DFT results

Within r2SCAN+rVV10, the ligand transfer O* + NbCl5 → O-NbCl4* + Cl*, which hands Cl to a top Hf atom (originally bonded to 6 O) on bare monoclinic HfO2(-111) (1.31 nm² cell) is found to have a length of the Cl–Hf bond formed in the reaction, in the product geometry of 2.41 Å and a length of the Nb–O bond formed in the reaction, in the product geometry of 1.82 Å.